{"formula": "ZnRh2", "sg": "Fd-3m", "xc": "hybrid DFT (HSE06)", "density of states within about 0.2 eV of the Fermi level [states/eV per atom]": 0.585}
{"formula": "CoPt4", "sg": "I4/m", "xc": "BLYP", "density of states within about 0.2 eV of the Fermi level [states/eV per atom]": 1.383, "spin polarisation near the Fermi level [%]": -22.31, "largest spin moment on one atom [μB]": 1.969}
{"formula": "CaRhNiSi2", "sg": "I-4m2", "case": "-1.2% uniaxial strain parallel to [110]", "xc": "DFT (r2SCAN)", "density of states within about 0.2 eV of the Fermi level [states/eV per atom]": 0.537, "energy relative to the unstrained cell [meV/atom]": 1.215, "uniaxial stress, positive in tension [GPa]": -1.941}
{"formula": "HgGa4P4Te", "sg": "R3m", "case": "ε_biax = -3.6% in the (0001) plane", "xc": "DFT (LDA)", "density of states within about 0.2 eV of the Fermi level [states/eV per atom]": 0.161, "energy relative to the unstrained cell [meV/atom]": 25.24, "mean in-plane stress, positive in tension [GPa]": -5.162}
{"formula": "La2IrNi2", "sg": "Immm", "xc": "vdW-DF3-opt1", "density of states within about 0.2 eV of the Fermi level [states/eV per atom]": 0.885}
{"formula": "Pt6GaGe", "sg": "I-42m", "xc": "hybrid DFT (HSE06)", "density of states within about 0.2 eV of the Fermi level [states/eV per atom]": 0.418}
{"formula": "Zn2ScPd2", "sg": "C2/m", "xc": "DFT (LDA)", "density of states within about 0.2 eV of the Fermi level [states/eV per atom]": 0.412}
{"formula": "BaAlAu2Ga", "sg": "I-4m2", "xc": "r2SCAN+D3(BJ)-ATM+SOC", "density of states within about 0.2 eV of the Fermi level [states/eV per atom]": 0.542}
{"formula": "Zr2As", "sg": "I4/mmm", "case": "at the lattice parameters of Ti2As", "xc": "rev-vdW-DF2", "density of states within about 0.2 eV of the Fermi level [states/eV per atom]": 0.478}
{"formula": "Ca2MgRu2", "sg": "Immm", "xc": "DFT-PBEsol", "density of states within about 0.2 eV of the Fermi level [states/eV per atom]": 0.354, "shear modulus (Hill average) [GPa]": 31.77, "Young's modulus (Hill average) [GPa]": 83.63, "Poisson's ratio (Hill average)": 0.316, "longitudinal speed of sound in a polycrystal [km/s]": 4.976, "transverse speed of sound in a polycrystal [km/s]": 2.579}
{"formula": "Ir7Rh2", "sg": "P-31m", "xc": "MS0", "density of states within about 0.2 eV of the Fermi level [states/eV per atom]": 0.919}
{"formula": "La3P2S", "sg": "Immm", "xc": "DFT (r2SCAN)", "density of states within about 0.2 eV of the Fermi level [states/eV per atom]": 0.287}
{"formula": "Ba2AgCuP2", "sg": "P-6m2", "xc": "DFT (LDA)", "density of states within about 0.2 eV of the Fermi level [states/eV per atom]": 0.110}
{"formula": "W3MoN4", "sg": "P-6m2", "xc": "AM05", "density of states within about 0.2 eV of the Fermi level [states/eV per atom]": 0.484}
{"formula": "NiAl4Sn", "sg": "P4/mmm", "xc": "DFT (r2SCAN)", "density of states within about 0.2 eV of the Fermi level [states/eV per atom]": 0.297}
{"formula": "BaSrCaFeSe6", "sg": "F-43m", "xc": "hybrid DFT (HSE06)", "density of states within about 0.2 eV of the Fermi level [states/eV per atom]": 0.458, "spin polarisation near the Fermi level [%]": 16.49, "largest spin moment on one atom [μB]": 3.546}
{"formula": "Sr4CdCuP2As2", "sg": "Pm", "xc": "DFT (LDA)", "density of states within about 0.2 eV of the Fermi level [states/eV per atom]": 0.424}
{"formula": "HfCuPd3Zn", "sg": "R3m", "case": "on the lattice of HfMn3CuZn", "xc": "DFT (r2SCAN)", "density of states within about 0.2 eV of the Fermi level [states/eV per atom]": 0.453}
{"formula": "TiV3", "sg": "Cmcm", "xc": "DFT (r2SCAN)", "density of states within about 0.2 eV of the Fermi level [states/eV per atom]": 1.545}
{"formula": "Ni4AgIn", "sg": "Cmmm", "xc": "rev-vdW-DF2", "density of states within about 0.2 eV of the Fermi level [states/eV per atom]": 1.283}
{"formula": "Mn3Ni", "sg": "Pm-3m", "xc": "DFT-PBEsol", "remark": "doubtful", "density of states within about 0.2 eV of the Fermi level [states/eV per atom]": 1.350, "mean Fermi velocity [10⁵ m/s]": 2.717, "shear modulus (Hill average) [GPa]": 157.9, "Young's modulus (Hill average) [GPa]": 402.5, "elastic constant C11 [GPa]": 429.0, "elastic constant C12 [GPa]": 231.4}
{"formula": "AuPd3In2", "sg": "Amm2", "xc": "r2SCAN+SOC", "density of states within about 0.2 eV of the Fermi level [states/eV per atom]": 0.303}
{"formula": "Ti3Ir2PdGaAl2", "sg": "Amm2", "xc": "DFT-PBEsol", "density of states within about 0.2 eV of the Fermi level [states/eV per atom]": 0.418, "shear modulus (Hill average) [GPa]": 83.75, "Young's modulus (Hill average) [GPa]": 217.9, "Poisson's ratio (Hill average)": 0.301, "longitudinal speed of sound in a polycrystal [km/s]": 5.609, "transverse speed of sound in a polycrystal [km/s]": 2.994}
{"formula": "ZrGaAl", "sg": "Pmma", "xc": "hybrid DFT (HSE06)", "density of states within about 0.2 eV of the Fermi level [states/eV per atom]": 0.325}